reaction Zr(MeCp)2(CH3)* → Zr(MeCp)2* + CH3* on Si-terminated ZrSi2(021) (axes c < a < b)
functional: rev-vdW-DF2
remark: the barrier may be too low, as DFT didn't follow the whole path
Zr-C distance in the transition state (breaking bond): 3.42 Å
magnitude of the transition state's imaginary frequency (rigid slab): 74 cm-1
net Bader charge on the adsorbate in the transition state: 0.01 e
zero-point correction to the forward barrier: -0.03 eV